Simulation summary

[rev-vdW-DF2//r2SCAN+rVV10] H2S adsorbed on amorphous Si3N4 with 4.3 NH2 and 4.3 NH per nm², coverage 0.86 per nm², intact (remark: not checked against measurements; one small patch, and a learned potential made the glass; the surface is metastable, as it has a lower form): adsorption energy (negative if bound) = -0.49 eV
[HSE06-D3//r2SCAN+rVV10] atomic Br adsorbed on bare anatase TiO2(101), coverage 0.86 per nm² (remark: not checked against measurements): adsorption energy (negative if bound) = -0.53 eV, adsorption energy (against half a free Br2 molecule) = 0.62 eV
[RPBE-D3//r2SCAN+rVV10] H2O on α-cristobalite SiO2(101) with 4.9 OCH3/nm², molecular adsorption, coverage 0.61 nm⁻² (remark: not checked against measurements; at best metastable, as a reacted form is lower in r2SCAN+rVV10): adsorption energy (negative if bound) = -0.38 eV
[HSE06-D3//r2SCAN+rVV10] Pt(PF3)4 on hydroxylated α-Al2O3(0001) with 15.3 bridging OH per nm², molecular adsorption, coverage 0.73 nm⁻² (remark: not checked against measurements): adsorption energy (negative if bound) = -0.88 eV
[r2SCAN+rVV10] ZnMe2 adsorbed on Si(100)-(2×1), with one OH and one H on each dimer, and every OH on the same side of the row, molecular adsorption, coverage 0.85 nm⁻² (remark: not checked against measurements): adsorption energy (negative if bound) = -0.56 eV
[r2SCAN+rVV10] AlMe2(OiPr) adsorbed on Ru(0001), with a full layer of H in fcc hollows, molecular adsorption, coverage 0.99 nm⁻² (remark: not checked against measurements; counts from the monomer, though the vapour can be largely dimers; at best metastable, as a reacted form is lower in r2SCAN+rVV10): adsorption energy (negative if bound) = -0.81 eV
[rev-vdW-DF2//r2SCAN+rVV10] O3 adsorbed on hydroxylated monoclinic HfO2(-111), with 2.3 terminal OH, 2.3 bridging OH and 2.3 H2O per nm², molecular adsorption, coverage 0.76 nm⁻² (remark: not checked against measurements): adsorption energy (negative if bound) = -0.69 eV
[optB88-vdW//rev-vdW-DF2] cyclo-C(CCH)CHCHCHCHCH_ads at the Mo(110) surface (remark: the same calculation in rev-vdW-DF2 missed its lab check): adsorption energy (negative if bound) = -5.20 eV, formation energy (against CH4(g) and H2(g)) = 5.59 eV
[vdW-DF2] SiMe3(NMe2) adsorbed on TiN(111), with a full layer of O in the places of the next N, molecular adsorption, coverage 1.08 nm⁻² (remark: not checked against measurements; an idealized termination; a bond of the surface opens): adsorption energy (negative if bound) = -1.68 eV
[r2SCAN+rVV10//rev-vdW-DF2] AlH2(N(CH3)2) adsorbed on Al-terminated θ-CuAl2(001) (remark: the same calculation in rev-vdW-DF2 missed its lab check; some starts fell apart, so it may be short-lived): adsorption energy (negative if bound) = -2.57 eV, formation energy (against Al(s), CH4(g), NH3(g) and H2(g)) = 0.18 eV
[rev-vdW-DF2] H2O/Ir(111), clean surface, molecular adsorption, coverage 0.98 nm⁻² (remark: the same calculation in r2SCAN+rVV10 missed its lab check): adsorption energy (negative if bound) = -0.50 eV